crystal, symmetry, system, functional, remark, effective mass of electrons [m_0]
TiSiO4, Cmmm, -, DFT (LDA), -, 0.83
CsKH2F4, "I422, tetragonal", -, DFT-r2SCAN, -, 0.53
ScCu2InO4, "C2/m, monoclinic", -, DFT-PBEsol, -, 0.51
rock salt calcium monoselenide, "Fm-3m, cubic", -, DFT (LDA), -, 0.35
In3AlGa2Zn3O12, "Cm, monoclinic", -, DFT-PBE, -, 0.20
trimagnesium diarsenide, "Pn-3m, cubic", -, rSCAN, -, 0.12
ScGe2SbS5, "P3m1, trigonal", -, DFT (LDA), -, 0.73
Re3S4Cl, "P-1, triclinic", -, PBE+D3(BJ), doubtful, 1.15
ZnCd3Se4O12, "P-1, triclinic", -, PBE+D3, -, 0.71
BaCa3Ti4O12, Im-3m, -, DFT-r2SCAN, -, 0.60
Cs4Li2InGaCl12, I4/mmm, -, DFT-PBEsol, -, 0.64
BiSbTe3, P2/m, "sheet, 2 layers", PBE+D3(BJ), -, 0.09
α-bismuth(III) telluride, -, "ultrathin sheet, layer count 1", DFT-PBEsol, -, 0.09
Li2TaNbO6, "Amm2, orthorhombic", -, DFT-PBE, doubtful, 2.79
ZnHfO3, "R3c, rhombohedral", -, DFT-PBE, -, 0.39
BaSbCl, "Cc, monoclinic", -, GLLB-SC, -, 0.35
WMoSSe3, Pmn21, -, DFT (LDA), doubtful, 0.50
W2Mo2Se3STe4, -, sheet, GLLB-SC, -, 0.47
SrCaH4, Pmc21, -, DFT (LDA), -, 0.65
SbAsO4, -, ultrathin sheet, DFT-r2SCAN, -, 0.73
Na3P2NO6, Imm2, -, DFT-PBEsol, -, 2.27
2H-WSSe, "P6_3mc, hexagonal", "ultrathin sheet, layer count 1", DFT (LDA), -, 0.66
BiSbSeTe2, "P2/m, monoclinic", "ultrathin sheet, N = 2 layers", r²SCAN+D3(BJ), -, 0.10
Cd6Te5Se, "Cm, monoclinic", -, GLLB-SC, -, 0.09